B in place of one Si atom in the top plane of the Si-terminated hexagonal MoSi2(10-11) surface (B moves off-site on relaxation) was studied in r2SCAN+rVV10 on rescaled rev-vdW-DF2 geometries (remark: the same calculation in rev-vdW-DF2 missed its lab check on pure metals; metastable, as a structure with a displaced host atom lies lower), where its substitution energy (B taken from gaseous BH3 minus 3/2 H2, Si returned to solid Si) equals 0.09 eV and its segregation energy (from the like site 4.5 Å deep, negative if this site is favored) equals -0.41 eV.